First-principles data

PBEsol+D3 run on alpha-magnesium chloride (R-3m), two-dimensional crystal, 1-layer finished: electron effective mass m* = 0.40 m_0
GGA-PBEsol run on rhombohedral lanthanum gallate finished: electron effective mass m* = 0.49 m_0
HISS run on BaHfS3 (Cmcm) (remark: doubtful) finished: electron effective mass m* = 0.49 m_0
mBJ run on ordered Cd0.375Zn0.625O (Pm) finished: electron effective mass m* = 0.31 m_0
r²SCAN run on Re2SSeTe2 (P-1), sheet, 3 layers finished: electron effective mass m* = 1.48 m_0
MS-B86bl run on ZnSnSCl2 (Cmcm) finished: electron effective mass m* = 0.67 m_0
r²SCAN run on CaY2O4 (Cmcm) finished: electron effective mass m* = 0.80 m_0
r²SCAN run on Pt4Ag2Se3S3 (P3m1) (remark: doubtful) finished: electron effective mass m* = 0.20 m_0
HSE run on Mg4HgPbSe4Te2 (Cm) (remark: doubtful) finished: electron effective mass m* = 0.24 m_0
r2SCAN+rVV10 run on ZrSn2PtSe8 (C2), sheet, 1 layer finished: electron effective mass m* = 0.53 m_0
r2SCAN+rVV10 run on BiTe2 (C2/m), two-dimensional crystal, number of layers: 2 finished: electron effective mass m* = 0.41 m_0
r²SCAN run on GeN3Br (P21/m) (remark: doubtful) finished: electron effective mass m* = 1.34 m_0
rev-vdW-DF2 run on ordered Mo0.5W0.5O3 (P-1) (remark: doubtful) finished: electron effective mass m* = 0.64 m_0
GGA-PBEsol run on Ba2SiTeS3 (Cc) finished: electron effective mass m* = 1.05 m_0
HSE06+D3(BJ) run on HfSn4S9Se (Cm), two-dimensional crystal, number of layers: 2 finished: electron effective mass m* = 0.78 m_0
r²SCAN run on TlCdInBr6 (P312) finished: electron effective mass m* = 0.93 m_0